formula & symmetry & case & method & RPA relative energy of the chalcopyrite phase [meV/atom] & magnitude of the RPA energy difference from the chalcopyrite phase [meV/atom] \\
\hline
SnCaN2 & R-3m, rhombohedral & type: chalcopyrite & the RPA on a second structure type (on r2SCAN's orbitals) & 63 & 63 \\
MnCN$_2$ & R-3m, no. 166 & - & the RPA on a second structure type (on r2SCAN's orbitals) & 447 & 447 \\